First-principles data

Task: estimate the r2SCAN result for Ni4Pt3Zn (Pmma).
Answer: magnitude of ms(Ni) with SOC 0.80 μB, magnitude of ms(Pt) with SOC 0.28 μB and total spin magnetic moment with spin-orbit coupling 3.73 μB per formula unit

Q: What does r²SCAN+rVV10 give for Na3YPu2Te6 (C2/m)?
A: The magnitude of ms(Pu) with SOC is 4.79 μB.

Q: What does r²SCAN+U give for Li2CoSnO4 (C2)?
A: The magnitude of ms(Co) with SOC is 2.58 μB.

Q: What does r²SCAN+rVV10 give for K2InPuCl6 (P21/c)?
A: The magnitude of ms(Pu) with SOC is 4.53 μB and the total spin magnetic moment with spin-orbit coupling is 4.85 μB per formula unit.

Task: estimate the r²SCAN+U+rVV10 result for triclinic RbCu2OsCl8 (No. 2).
Answer: magnitude of ms(Cu) with SOC 0.25 μB, magnitude of ms(Os) with SOC 1.19 μB and total spin magnetic moment with spin-orbit coupling 2.89 μB per formula unit

Q: What does r2SCAN give for hexagonal Sc6RhBi2 (No. 189)?
A: The magnitude of ms(Rh) with SOC is 0.16 μB and the total spin magnetic moment with spin-orbit coupling is 3.28 μB per formula unit.

Q: What does r2SCAN give for triclinic Pd8Pt3Au (No. 2)?
A: The magnitude of ms(Pd) with SOC is 0.20 μB, the magnitude of ms(Pt) with SOC is 0.27 μB and the total spin magnetic moment with spin-orbit coupling is 2.35 μB per formula unit.

Task: estimate the r²SCAN+rVV10 result for monoclinic InPuSn2Br8 (No. 10).
Answer: magnitude of ms(Pu) with SOC 4.64 μB and total spin magnetic moment with spin-orbit coupling 4.85 μB per formula unit